Simulation summary

ordered Cd0.8Hg0.2S0.6Te0.4 (Cm, no. 8), neutral Hg on the Te site (HgTe) (next to 2 Cd and 2 Hg), cell size N_atoms = 30 by rev-vdW-DF2 => calculated largest eigenvalue gap in the neighborhood of the Fermi level 0.549 eV, calculated energy gap between occupied and unoccupied states 0.549 eV
NaLi2Sb (Fm-3m), neutral Na-on-Li antisite, 32-atom cell by MS0 => calculated largest eigenvalue gap in the neighborhood of the Fermi level 1.109 eV, calculated energy gap between occupied and unoccupied states 1.109 eV